PBEsol gives SnCoHf in P-62c a density of states within about 0.4 eV of the Fermi energy of 0.442 states/eV per atom.
r²SCAN+SOC gives ZnHf2C in P6_3/mmc (remark: doubtful: it includes the strain energy of another functional's geometry) a heat of formation of -0.64 eV/atom.
AM05 gives SnLa3Sb2 in Immm a cell volume per atom of 33.7 A^3/atom.
optB88-vdW predicts that LaCaAsSe in R3m has a hole effective mass mh* harmonically averaged over directions of 0.571 m_e.
PBEsol gives a Pt substitutional on Pd (PtPd) in B2 InPd (on 1 of 16 sublattice sites) a density of states within about 0.4 eV of the Fermi energy of 0.345 states/eV per atom.
LDA predicts that Cu2ZnGa2Se4S in Cm has a calculated bandgap of 0.00 eV.
HSE06 predicts that the (100) surface of SrO3 in Aea2 (17.6 Å film) has a surface energy σ of 0.48 J/m^2.
r²SCAN+D3(BJ) gives RbCsO2Cl in Cm a heat of formation of -1.39 eV/atom.
EAM (force field) gives a (001)-oriented Ag4Au4Pd surface in I4/mmm (d_slab = 6.0 Å) a surface energy σ of 1.07 J/m^2.
PBEsol gives a neutral Br vacancy (VBr) in vacancy-ordered double perovskite cesium hexabromotellurate in Fm-3m (36-atom supercell, referenced to the pure elements) a ΔEf of 1.70 eV.
SevenNet-l3i5 (machine-learned potential) gives AlZnNi4Zr2 in P-3m1 a cell volume per atom of 14.8 A^3/atom.
PBEsol gives a P substitutional on O (PO) in ScCaAsO in Pmma (on 1 of 8 sublattice sites) an energy of substitution of 6.60 eV.
PBEsol predicts that a neutral In vacancy (site 6 of 6) in In6GaAs5Sb2 in Cm (42-atom cell, from the pure elements) has a ΔEf of 1.18 eV.
rVV10 predicts that a sheet of Cu2SnBr6 in R-3 (4 layers) has a cleavage energy of 0.33 J/m^2.
HSE06 predicts that a (110)-oriented WTa surface in Fd-3m (d_slab = 9.1 Å) (remark: doubtful: it includes the strain energy of another functional's geometry) has a surface energy σ of 3.12 J/m^2.
PET-OMat-S (machine-learned potential) predicts that ordered ZrIn0.5Al0.5 in I4/mmm (remark: without LO-TO splitting) has a highest optical phonon frequency at Γ of 249 cm⁻¹.
r²SCAN predicts that the (110) surface of FeRhPd in P4/nmm (7.6 Å film) has a workfunction of 4.73 eV.
EV93 predicts that SnGa3Au4Ca2 in P-4m2 has a density of states within about 0.4 eV of the Fermi energy of 0.401 states/eV per atom.
WC gives Mg3Y2Cu in R-3m a density of states within about 0.4 eV of the Fermi energy of 0.958 states/eV per atom.
PBEsol predicts that a neutral Se vacancy (VSe) in α-BiSeO3Cl (24-atom supercell) has a total magnetization of the cell of 2 μB and a largest on-site spin moment of 0.664 μB.
r²SCAN+D3(BJ) predicts that Ti substituting for Bi in Bi2S3O12 in C2/c (1 in 4) (remark: doubtful: differences from other cells or methods may come from unequal k-meshes, smearings or other settings) has a largest on-site spin moment of 0.801 μB.
PBEsol+D3 gives ordered Mg0.5Hg0.5Se0.75S0.25 in Pm (remark: doubtful: it includes the strain energy of another functional's geometry) an excess enthalpy over a mechanical mixture of Pmn21 MgHgSe2 and Pmn21 MgHgS2 of 13.88 meV per atom.
LAK gives a two-dimensional structure of GaInS3 in Cmc2_1 (2-layer stack) a hole effective mass mh* harmonically averaged over directions of 1.681 m_e.
r²SCAN predicts that a (100)-oriented Ni7Pd5 surface in C2/m (d_slab = 17.5 Å) has a workfunction of 4.71 eV.
vdW-DF2 predicts that a Sb substitutional on Te (SbTe) in ordered CdS0.6Te0.4 in Cm (on 1 of 6 sublattice sites) (remark: doubtful: the moment doesn't fit the electron count, so bands are partly filled on this k-mesh) has a calculated gap between the highest occupied and lowest unoccupied levels of 0.000 eV.
HSE12s predicts that a (001)-oriented Ti6C2N surface in P4_2/mnm (d_slab = 9.2 Å) has a calculated bandgap of 0.00 eV.
HSE06 gives CsK2InCl6 in R3 a length of lattice vector a of 7.748 Å and a cell parameter along the c axis of 20.35 Å.
PBEsol predicts that PbSrO2 in P4/mmm has a cell volume per atom of 17.1 A^3/atom.
N12-SX gives the (110) surface of SrSiAs2 in I-42d (10.1 Å film) an ionization potential (IP) of 4.40 eV.
LDA+U predicts that a vanadium substitutional on Sb (3-fold site) in stibnite antimony(III) sulfide (doped with 12.5% vanadium) has a total magnetization of the cell of 2 μB and a largest on-site spin moment of 1.964 μB.
PBEsol predicts that an Ag substitutional on Ir (AgIr) in NiIr2La2 in C2/m (on 1 of 12 sublattice sites) has a density of states within about 0.4 eV of the Fermi energy of 0.693 states/eV per atom.
MACE-MPA-0 (machine-learned potential) predicts that a (101)-oriented PtRu2Ti3 surface in P4/mmm (d_slab = 8.8 Å) has a surface energy σ of 2.29 J/m^2.